Simulation summary

Formula & Case & Theory & Remark & Total number of ruptured back bonds in the cell \\
\hline
initially bare Ru(10-10), after adsorbing 17.4 Br per nm² & 0.92 nm² cell & r2SCAN+rVV10 & a lower structure may exist; a rebuilt layer, which a real surface needn't reach; its electronic state is in doubt; r2SCAN+rVV10's magnetism here may be an artefact & 16 \\
SrO-terminated (001) surface of tetragonal SrTiO$_{3}$, bare before adsorbing 9.9 HBr per nm² & in-plane supercell area: 1.21 nm2 & r2SCAN+rVV10 & a lower structure may exist; a rebuilt layer, which a real surface needn't reach & 33 \\
bare Ag(111) following nitrogen adsorption, 10.4 × 10¹⁴ cm⁻² N added & in-plane supercell area: 0.86 nm2 & r2SCAN+rVV10 & a rebuilt layer, which a real surface needn't reach & 24 \\
reconstructed α-cristobalite SiO$_{2}$(101) bearing NH$_{2}$, after adsorption of 3.7 HF/nm² & in-plane supercell area: 1.63 nm2 & r2SCAN+rVV10 & the surface is metastable, as it has a lower form & 0 \\